compound; system; theory; remark; net charge on the attacked Mg by Bader partitioning [e]; leaving O Bader charge [e]; atoms-in-molecules (AIM) net charge of the molecule's nitrogen [e]; net Bader charge on the transferring H [e]
amorphous MgSiO3; reaction Mg-O + NH3 → Mg-NH2 + H-O of one molecule with one Mg-O bond, at one 1.96 Å bond picked as typical, with the attacked Mg bonded to 4 O, and the leaving O to 1 Si and 3 Mg at angles of 90°, 95° and 156° to the bond, in the product; r²SCAN+rVV10; "a learned potential made the glass; other bonds change too; the attacked bond doesn't fully break"; 1.70; -1.56; -1.56; 0.65